{"compound": "low-density a-InGaZnO4 (ρ = 4.75 g/cm³)", "system": "O atom (bonded to 1 In, 1 Ga and 1 Zn; to 2 In, 1 Ga and 1 Zn without the defect; 3.45 Å from the defect) at an O vacancy (charge +2; the missing O was bonded to 3 In and 1 Ga; nearest metals In at 2.4 Å, In at 2.6 Å, Ga at 2.7 Å, In at 3.0 Å and Zn at 3.6 Å)", "method": "DFT (r2SCAN)", "remark": "such values missed their lab check; a learned potential made the glass; the structure isn't a minimum in HSE06; includes a lasting rearrangement of the glass; the sign means little, as η is near 1", "quadrupole coupling C_Q of ¹⁷O [MHz]": 4.84, "field-gradient asymmetry η": 0.90}